Calculated properties

Q: What does r2SCAN give for InAg₇Sr₂ [P-4m2]?
A: The Sr 4d PDOS at E_F (states/eV/Sr atom) is 0.46, the Ag 4d PDOS at E_F (states/eV/Ag atom) is 0.040, the In 5s PDOS at E_F (states/eV/In atom) is 0.076 and the In 5p PDOS at E_F (states/eV/In atom) is 0.75.

Task: estimate the r2SCAN+rVV10 result for La₆GeS₅ [C2/m].
Answer: La 5d PDOS at E_F (states/eV/La atom) 0.60, La 4f PDOS at E_F (states/eV/La atom) 0.13, Ge 4s PDOS at E_F (states/eV/Ge atom) 0.001, Ge 4p PDOS at E_F (states/eV/Ge atom) 0.17 and S 3p PDOS at E_F (states/eV/S atom) 0.052

Q: What does r2SCAN give for Al₂Au₂AgSc [P-3m1]?
A: The Sc 3d PDOS at E_F (states/eV/Sc atom) is 1.13, the Ag 4d PDOS at E_F (states/eV/Ag atom) is 0.077, the Au 5d PDOS at E_F (states/eV/Au atom) is 0.097 and the Al 3p PDOS at E_F (states/eV/Al atom) is 0.38.

Q: What does r2SCAN give for Y3Cu4Au2 [C2/m]?
A: The Y 4d PDOS at E_F (states/eV/Y atom) is 0.88, the Cu 3d PDOS at E_F (states/eV/Cu atom) is 0.073 and the Au 5d PDOS at E_F (states/eV/Au atom) is 0.061.

Task: estimate the r2SCAN result for BiSnIn₁₄ [P4/mmm].
Answer: In 5s PDOS at E_F (states/eV/In atom) 0.14, In 5p PDOS at E_F (states/eV/In atom) 0.27, Sn 5s PDOS at E_F (states/eV/Sn atom) 0.083, Sn 5p PDOS at E_F (states/eV/Sn atom) 0.44, Bi 6s PDOS at E_F (states/eV/Bi atom) 0.036 and Bi 6p PDOS at E_F (states/eV/Bi atom) 0.47

Task: estimate the r2SCAN result for CuPt₆Y₂B [R-3m].
Answer: Y 4d PDOS at E_F (states/eV/Y atom) 0.39, Pt 5d PDOS at E_F (states/eV/Pt atom) 0.24, Cu 3d PDOS at E_F (states/eV/Cu atom) 0.13 and B 2p PDOS at E_F (states/eV/B atom) 0.28

Q: What does r2SCAN give for Y3Cu2B2N3 [I4/mmm]?
A: The Y 4d PDOS at E_F (states/eV/Y atom) is 0.30, the Cu 3d PDOS at E_F (states/eV/Cu atom) is 0.17, the B 2p PDOS at E_F (states/eV/B atom) is 0.35 and the N 2p PDOS at E_F (states/eV/N atom) is 0.11.

Q: What does r2SCAN give for Pd₅Ca₄Ba [P4/mmm]?
A: The Ba 5d PDOS at E_F (states/eV/Ba atom) is 0.29, the Ca 3d PDOS at E_F (states/eV/Ca atom) is 0.23 and the Pd 4d PDOS at E_F (states/eV/Pd atom) is 0.11.

Q: What does r2SCAN give for InCo₂Ta₂ [P4/mbm]?
A: The Ta 5d PDOS at E_F (states/eV/Ta atom) is 0.35, the Co 3d PDOS at E_F (states/eV/Co atom) is 0.23, the In 5s PDOS at E_F (states/eV/In atom) is 0.007 and the In 5p PDOS at E_F (states/eV/In atom) is 0.11.

Task: estimate the r2SCAN result for SnPdSr [P2₁/c].
Answer: Sr 4d PDOS at E_F (states/eV/Sr atom) 0.20, Pd 4d PDOS at E_F (states/eV/Pd atom) 0.13, Sn 5s PDOS at E_F (states/eV/Sn atom) 0.029 and Sn 5p PDOS at E_F (states/eV/Sn atom) 0.31

Q: What does r2SCAN give for Al₂Pt₉Ta [P4/mmm]?
A: The Ta 5d PDOS at E_F (states/eV/Ta atom) is 0.11, the Pt 5d PDOS at E_F (states/eV/Pt atom) is 0.45 and the Al 3p PDOS at E_F (states/eV/Al atom) is 0.11.

Task: estimate the r2SCAN result for SnPtMgCa [Amm2].
Answer: Ca 3d PDOS at E_F (states/eV/Ca atom) 0.30, Pt 5d PDOS at E_F (states/eV/Pt atom) 0.14, Sn 5s PDOS at E_F (states/eV/Sn atom) 0.044 and Sn 5p PDOS at E_F (states/eV/Sn atom) 0.39

Q: What does r2SCAN give for Au₅Rb₂Cs₅ [C2/m]?
A: The Au 5d PDOS at E_F (states/eV/Au atom) is 0.007.

Task: estimate the r2SCAN result for Fe₃Mg₂Ge [P6₃/mmc].
Answer: Fe 3d PDOS at E_F (states/eV/Fe atom) 0.66, Ge 4s PDOS at E_F (states/eV/Ge atom) 0.017 and Ge 4p PDOS at E_F (states/eV/Ge atom) 0.11

Q: What does r2SCAN give for Pd₇Gd₃P₄ [C2/m]?
A: The Gd 5d PDOS at E_F (states/eV/Gd atom) is 0.39, the Gd 4f PDOS at E_F (states/eV/Gd atom) is 0.045, the Pd 4d PDOS at E_F (states/eV/Pd atom) is 0.47 and the P 3p PDOS at E_F (states/eV/P atom) is 0.61.

Q: What does r2SCAN give for IrVTa₂ [P4₂/mmc]?
A: The Ta 5d PDOS at E_F (states/eV/Ta atom) is 0.33, the V 3d PDOS at E_F (states/eV/V atom) is 0.71 and the Ir 5d PDOS at E_F (states/eV/Ir atom) is 0.23.